Calculations on SnGeSi (P-3m1) ((0001) biaxial strain, ε = +4.5%) with HSE06 yield a calculated E<sub>gap</sub> of 0.0 eV.